magnesium oxide (R3m) by r2SCAN meta-GGA (remark: doubtful: two programs disagree under PBEsol) → lattice constant c 23.20 Å
SrBaHfVO6 (F-43m), spins alternating (001) planes by DFT (PBEsol) → crystallographic density D_x 7.199 g/cc, ⟨d_NN⟩ 2.119 Å
Cu4AgAl (C2/m) by DFT (PBEsol) → DOS near E_F (about ±0.2 eV) 0.299 states/eV per atom, G_H 41.45 GPa, VRH Young's modulus 113.7 GPa, ν (Hill average) 0.371, longitudinal wave velocity of the polycrystalline aggregate 4.891 km s⁻¹, polycrystalline shear wave velocity 2.213 km s⁻¹
MnSe (P-3m1), +1% biaxial strain in the (0001) plane by r²SCAN+rVV10 → strain along the (0001) plane normal -0.639 %
Ta3NbSn2S12 (P1) by DFT (PBEsol) → cell volume per atom 22.0 A^3/atom
Ba2Ni3O5 (Immm), fixed Ba2Cu3O5 cell by DFT (PBEsol) (remark: doubtful: two programs disagree under PBEsol) → net spin moment 0.20 μB/atom
LiCd2AlTe4 (I-42m) by DFT (PBEsol) → average electron effective mass 0.14 m0
titanium disulfide (P6_3/mmc) by PBEsol+DMFT → largest persistent d-electron local moment in the paramagnet 0.000 μ_B, instantaneous d-shell moment (maximum over sites) 1.454 μ_B, mass enhancement m*/m 1.057